wurtzite GaN(0001) sandwiched between short-circuited B-terminated TiB2(0001) electrodes, 8-cation-layer film, TiB2 electrodes (AlB2 structure) strained to the film's lattice, monodomain, sharp interfaces / r²SCAN+rVV10 (remark: not checked against measurements; the electrode is strained by up to 5.2%; carriers spilled into the film in r2SCAN+rVV10, so barriers and fields reflect a pinned band edge, not the interface) / Ez in the film (+z along the out-of-plane polarization): 7.9 MV/cm